Calculated properties

Within r2SCAN meta-GGA, an In atom (bonded to 5 O; 2.80 Å from the defect) at interstitial H (charge -1; as H on metal; nearest metals In at 1.8 Å, In at 2.8 Å, Zn at 3.1 Å, Ga at 3.1 Å and Zn at 3.3 Å) in amorphous InGaZnO4 quenched at 270 K/ps (remark: not checked against measurements; a learned potential made the glass; usually not the lowest form at this charge; without the cell's charged background, about 0.2 eV higher per unit of positive charge; with the core hole its sign may differ) is found to have an In 1s XPS binding energy shift (initial-state approximation) referenced to the mean of all In sites in the defect-free film of 0.41 eV and a change in the atom's initial-state In 1s binding energy on introducing the defect of 0.11 eV.
Within r2SCAN meta-GGA, an In atom (bonded to 6 O; 3.37 Å from the defect) at an O vacancy (charge +2; the missing O was bonded to 1 In and 2 Ga; nearest metals Ga at 2.0 Å, In at 2.1 Å, Ga at 2.3 Å, Zn at 2.7 Å and In at 3.4 Å) in amorphous In-Ga-Zn-O (In:Ga:Zn = 3:1:1) (remark: not checked against measurements; a learned potential made the glass; without the cell's charged background, about 0.2 eV higher per unit of positive charge; with the core hole its sign may differ) is found to have an In 1s XPS binding energy shift (initial-state approximation) referenced to the mean of all In sites in the defect-free film of 0.00 eV and a change in the atom's initial-state In 1s binding energy on introducing the defect of -0.03 eV.